Calculated properties

Within r2SCAN+U, Cr₂VO₅ (P-1, triclinic) is found to have an E(lowest non-FM order) − E(FM) of 7 meV per magnetic atom.
Within r2SCAN+rVV10, Ag4MnO3S (P1) is found to have an E(lowest non-FM order) − E(FM) of -33 meV per magnetic atom.
VPdAu (Imm2, orthorhombic) was studied in r2SCAN, where its E(lowest non-FM order) − E(FM) equals -168 meV per magnetic atom.
Within r2SCAN+U, CuMn₃O₄ (C2/m, monoclinic) is found to have an E(lowest non-FM order) − E(FM) of -20.8 meV per magnetic atom.
NaBeNi₄Al₆O₁₈ (P2₁/m, monoclinic) was studied in r2SCAN, where its E(lowest non-FM order) − E(FM) equals -42.8 meV per magnetic atom.
FeCoAl2 (Imma) was studied in r2SCAN, where its E(lowest non-FM order) − E(FM) equals -24 meV per magnetic atom.
V3Tc3MnRu (R-3m) was studied in r2SCAN+rVV10, where its E(lowest non-FM order) − E(FM) equals 148 meV per magnetic atom.
NiIn₂GeO₆ (P1, triclinic) was studied in r2SCAN+U (remark: the magnetic order is undecided), where its E(lowest non-FM order) − E(FM) equals 0.0 meV per magnetic atom.
Co₂Zn (P-3m1, trigonal) was studied in r2SCAN+rVV10, where its E(lowest non-FM order) − E(FM) equals -10 meV per magnetic atom.
Within r2SCAN, Mn₄GaGe₃ (R3, rhombohedral) is found to have an E(lowest non-FM order) − E(FM) of -14 meV per magnetic atom.
Within r2SCAN, Fe₃CoAl₆ (P4/mmm, tetragonal) (remark: the magnetic order is undecided) is found to have an E(lowest non-FM order) − E(FM) of -48 meV per magnetic atom.
MoBr₃ (Fddd, orthorhombic) was studied in r2SCAN+U+rVV10, where its E(lowest non-FM order) − E(FM) equals -2 meV per magnetic atom.
SnMo₂O₇ (C2/c, monoclinic) was studied in r2SCAN+rVV10 (remark: the magnetic order is undecided), where its E(lowest non-FM order) − E(FM) equals 1.3 meV per magnetic atom.
NaSrNbVO₆ (I4₁22, tetragonal) was studied in r2SCAN (remark: the magnetic order is undecided), where its E(lowest non-FM order) − E(FM) equals 3 meV per magnetic atom.
Within r2SCAN+rVV10, Co₂Al₂S₅ (Pm, monoclinic) is found to have an E(lowest non-FM order) − E(FM) of -180 meV per magnetic atom.